Calculated properties

amorphous Ga-Zn-O with Ga:Zn = 5:1, metal with a share of the trapped electrons at interstitial H (charge -1; with two electrons trapped on metals); HSE06 on r²SCAN geometries (remark: such values missed their lab check; a learned potential made the glass; some sites may ionize in a larger cell; some sites aren't minima in HSE06; most sites include a lasting rearrangement of the glass); average magnitude of C_Q(⁷¹Ga) over 57 such Ga sites 28.3 MHz; smallest absolute ⁷¹Ga NQCC (C_Q) across 57 sites where that atom is Ga 16.0 MHz; absolute ⁷¹Ga C_Q (highest of 57 sites where that metal is Ga) 43.2 MHz; 1σ dispersion of the absolute quadrupole coupling constant C_Q of gallium-71 over 57 sites occupied by gallium 5.9 MHz; mean magnitude of the ⁷¹Ga quadrupole coupling constant C_Q over the 49 sites bonded to 3 O 28.2 MHz; mean magnitude of the ⁷¹Ga quadrupole coupling constant C_Q over the 8 sites bonded to 4 O 28.8 MHz
amorphous In-Ga-Zn oxide (In:Ga:Zn = 1:4:1), metal with a share of the trapped electrons at an O vacancy holding one H (charge -1; with two electrons trapped on metals); HSE06 on r²SCAN geometries (remark: such values missed their lab check; a learned potential made the glass; some sites may ionize in a larger cell; some sites include a lasting rearrangement of the glass; most sites are probably less stable than at charge +1); absolute ⁷¹Ga C_Q (highest of 31 sites where that metal is Ga) 46.2 MHz; 1σ dispersion of the absolute quadrupole coupling constant C_Q of gallium-71 over 31 sites occupied by gallium 9.6 MHz; mean magnitude of the ⁷¹Ga quadrupole coupling constant C_Q over the 23 sites bonded to 3 O 25.0 MHz; mean magnitude of the ⁷¹Ga quadrupole coupling constant C_Q over the 4 sites bonded to 4 O 20.3 MHz
amorphous indium gallium zinc oxide with an atomic ratio of In:Ga:Zn = 1:2:1, nearest metal to an H on metal at interstitial H (charge -1); DFT-r2SCAN (remark: such values missed their lab check; a learned potential made the glass; most sites include a lasting rearrangement of the glass; most sites probably have a lower form); average magnitude of C_Q(⁷¹Ga) over 15 such Ga sites 21.9 MHz; smallest absolute ⁷¹Ga NQCC (C_Q) across 15 sites where that atom is Ga 3.7 MHz; absolute ⁷¹Ga C_Q (highest of 15 sites where that metal is Ga) 34.2 MHz; 1σ dispersion of the absolute quadrupole coupling constant C_Q of gallium-71 over 15 sites occupied by gallium 8.8 MHz; mean absolute ⁷¹Ga quadrupolar coupling constant C_Q for the 7 GaO_3H_1 sites 21.2 MHz; mean absolute ⁷¹Ga quadrupolar coupling constant C_Q for the 8 GaO_4H_1 sites 22.4 MHz
InGaZnO4 quenched into the amorphous state at 270 K ps⁻¹, metal with a share of the trapped electrons at an O vacancy holding one H (charge -1; with two electrons trapped on metals); DFT-r2SCAN (remark: such values missed their lab check; a learned potential made the glass; most sites may ionize in a larger cell; some sites include a lasting rearrangement of the glass; most sites are probably less stable than at charge +1); average magnitude of C_Q(⁷¹Ga) over 7 such Ga sites 17.3 MHz; smallest absolute ⁷¹Ga NQCC (C_Q) across 7 sites where that atom is Ga 6.4 MHz; absolute ⁷¹Ga C_Q (highest of 7 sites where that metal is Ga) 23.0 MHz; 1σ dispersion of the absolute quadrupole coupling constant C_Q of gallium-71 over 7 sites occupied by gallium 5.4 MHz